Computed values

Crystal & Symmetry & measured & Functional & Remark & Formation energy per atom [eV per atom] \\
\hline
BeZn4Se5 & #119 & - & LAK & doubtful: it includes the strain energy of another functional's geometry & -0.88 \\
LaNi2Ge2 & #139 & - & PBE & - & -0.69 \\
MgSiN2 & R3m & - & PET-OMAD-S (machine-learned potential) & - & -0.96 \\
Cr3RuAg4B2 & #127 & - & PBE & - & 0.51 \\
ThSi2 & I41/amd & formation enthalpy = -42 kcal/mol, or -0.607 eV/atom (Cc (tetragonal, α), 298 K) & r2SCAN+SOC & - & -0.62 \\
GaSbSeTe2 & #44 & - & PBE & - & -0.08 \\
14H-SiC & - & SiC (phase not stated): formation enthalpy = -65.3 kJ/mol (298 K, marked uncertain) & LDA & doubtful: it includes the strain energy of another functional's geometry & -0.29 \\
Ba3PbF8 & Pm-3m & - & SevenNet-0 (machine-learned potential) & - & -3.50 \\
Nd3FeP2 & #62 & - & PBE & - & -0.95 \\
TaTi3N4 & P-3m1 & - & PBE & - & -1.33 \\
Mg2ZnSSe2 & #119 & - & PBE & - & -1.12 \\
LuLaRu6Si4 & #191 & - & r2SCAN & - & -0.66 \\